Simulation summary

| Compound | Symmetry | Method | Result | measured |
|---|---|---|---|---|
| KBe2MoF8 | R-3, no. 148 | r²SCAN+U | hole effective mass mh* in the (001) plane 24 m_e | - |
| Fe3ZnSb8 | P2/m, no. 10 | r²SCAN | plasma energy ħω_p 2.99 eV; RMS Fermi velocity 4.89 ×10⁵ m/s; ρ0 × λ 28.9 ×10⁻¹⁶ Ω m²; minimum plasma energy ħω_p 1.88 eV; Drude plasma energy (maximum over directions) 4.31 eV; ρλ product along the best axis 15.0 ×10⁻¹⁶ Ω m² | - |
| Tl3CeSc2S6 | C2/m, no. 12 | r²SCAN+rVV10 | saturation magnetization 0.039 T | - |
| MgAgAu2Zn | P2_1/m, no. 11 | r²SCAN | C11 130 GPa; C12 98.7 GPa; C13 77.9 GPa; C22 135 GPa; C23 75.4 GPa; C33 164 GPa | - |
| Y3Rh6Si5 | Pmmn, no. 59 | r²SCAN | Y 4d electron count per atom (filled states) 2.1; DOS-weighted average of E − EF over occupied Y 4d states -2.83 eV; Rh 4d electron count per atom (filled states) 8.4; DOS-weighted average of E − EF over occupied Rh 4d states -3.18 eV; Si 3p electron count per atom (filled states) 2.8; DOS-weighted average of E − EF over occupied Si 3p states -3.68 eV | - |
| Ta2VB6 | P6/mmm, no. 191 | r²SCAN | Ta 5d electron count per atom (filled states) 3.9; DOS-weighted average of E − EF over occupied Ta 5d states -5.04 eV; V 3d electron count per atom (filled states) 3.9; DOS-weighted average of E − EF over occupied V 3d states -2.78 eV; B 2p electron count per atom (filled states) 2.6; DOS-weighted average of E − EF over occupied B 2p states -6.49 eV | - |
| CuInUTe3 | Cmcm, no. 63 | r²SCAN+rVV10 | dNN(Cu–Te) 2.62 Å; dNN(U–Te) 3.03 Å; dNN(In–Te) 3.37 Å | - |
| Ni3TiSb2(PO4)6 | R3, no. 146 | r²SCAN+U | formation enthalpy -2.1 eV/atom | - |
| Fr2AgAsI6 | Fm-3m, no. 225 | r²SCAN+rVV10 shifted to the HSE06 gap | α at 589 nm (direct transitions only) 19 per μm; ideal solar conversion efficiency of a 0.5 micron thick PV cell without phonon-assisted absorption 9.1 % | - |
| CuHgUI6 | C2, no. 5 | r²SCAN+rVV10 | Cu 3d electron count per atom (filled states) 9.8; DOS-weighted average of E − EF over occupied Cu 3d states -1.84 eV; Hg 5d electron count per atom (filled states) 10; DOS-weighted average of E − EF over occupied Hg 5d states -6.95 eV; U 6d electron count per atom (filled states) 2.1; U 5f electron count per atom (filled states) 3.1 | - |
| CaMgPdGe2 | I-4m2 | r²SCAN | λ_dip (reflectance) 740 nm; dip reflectivity R_dip 39 % | - |
| K2CuF4 (potassium tetrafluorocuprate(II)) | Cmce, no. 64 | r²SCAN+U | formation energy relative to the convex hull 0.0 meV atom⁻¹; ρ_calc 3.34 g/cm3 | K2CuF4 (phase not stated): density 3.29 g/cm³ |
| Nb3Mo2Ir | Cmmm, no. 65 | r²SCAN | dNN(Nb–Mo) 2.74 Å; dNN(Nb–Ir) 2.78 Å | - |
| La5Zn2In5 | C2/m, no. 12 | r²SCAN | formation enthalpy -0.6 eV/atom | - |
| Fe3Ni | I4/mmm, no. 139 | r²SCAN | volume 12 A^3/atom | - |
| MnPd5Sn3 | P63/mcm | r²SCAN | mean atoms-in-molecules (AIM) charge on Mn 0.77 e; mean atoms-in-molecules (AIM) charge on Pd -0.54 e; mean atoms-in-molecules (AIM) charge on Sn 0.64 e | - |
| filled skutterudite SrFe4As12 | - | r²SCAN | dNN(Fe–As) 2.38 Å; dNN(Sr–As) 3.16 Å | - |
| Co4Ir5 | I4/mmm, no. 139 | r²SCAN | plasma energy ħω_p 2.98 eV; RMS Fermi velocity 2.02 ×10⁵ m/s; ρ0 × λ 12.4 ×10⁻¹⁶ Ω m²; minimum plasma energy ħω_p 2.65 eV; Drude plasma energy (maximum over directions) 3.55 eV; ρλ product along the best axis 9.11 ×10⁻¹⁶ Ω m² | - |
| RbNaFe2Br8 | C2/m, no. 12 | HSE | calculated bandgap energy 3.0 eV | - |
| Co6Ni5Ir | Cmmm, no. 65 | r²SCAN | electronic density of states at the Fermi level N(EF) 0.78 per eV per atom | - |
| Sc4Pd3Ga | R-3m | r²SCAN | average Bader volume of Sc 11.2 Å^3; average Bader volume of Pd 25.6 Å^3; average Bader volume of Ga 23.6 Å^3 | - |
| BaIr3Si7 | R-3c | r²SCAN | abs. cross section per particle volume (small sphere in water, 400–700 nm) 7.1 μm²/μm³; abs. cross section per particle volume (small sphere in water, 700–1350 nm) 3.6 μm²/μm³ | - |
| CsZnScTe2Se | Cmcm, no. 63 | r²SCAN+rVV10 | Cs 5p electron count per atom (filled states) 6.0; centre of gravity of the occupied Cs 5p states with respect to the top of the valence band -8.68 eV; Zn 3d electron count per atom (filled states) 10; centre of gravity of the occupied Zn 3d states with respect to the top of the valence band -7.04 eV; Sc 3d electron count per atom (filled states) 1.7; centre of gravity of the occupied Sc 3d states with respect to the top of the valence band -2.34 eV | - |
| BiInTaO6 | P4_2nm, no. 102 | r²SCAN | absolute value of the nuclear quadrupole coupling constant of indium 135 MHz; maximum indium nuclear quadrupole resonance (NQR) frequency 22.5 MHz; zz component of the Ta electric-field-gradient tensor in its principal axis system -13.4 ×10²¹ V/m²; electric field gradient asymmetry η at the tantalum nucleus 1; absolute value of the nuclear quadrupole coupling constant of tantalum 1028 MHz; maximum tantalum nuclear quadrupole resonance (NQR) frequency 197 MHz | - |